Computed values

Within DFT-r2SCAN, Si substituting for Al in RuCu3Al8 in Pm-3m (1 in 32) is found to have a lattice parameter a of 5.766 Å, an average distance from the dopant site to its 4 nearest neighbors of 2.425 Å and a relative change in volume per atom of -0.451 %.
Within DFT-r2SCAN, a S-for-N substitution (S_N) (site 8 of 8) in ordered Sc0.625In0.375N in P4mm (3.12% S) (remark: doubtful) is found to have a total spin magnetic moment of the cell of 0.111 μB and a maximum local spin moment of 0.018 μB.
A neutral P antisite on the Ga site (P_Ga) (site 2 of 4) in Ga4Al4P5As3 in Pmm2 (32-atom cell) was studied in DFT-r2SCAN (remark: doubtful), where its calculated largest eigenvalue gap in the neighborhood of the Fermi level equals 0.571 eV.
The (001) facet of LaCrS3 in Pnma (19.4 Å film) was studied in PBEsol+DMFT, where its largest long-lived d-shell local moment in the paramagnetic state equals 3.140 μB and its largest unscreened (instantaneous) d-shell local moment equals 3.348 μB.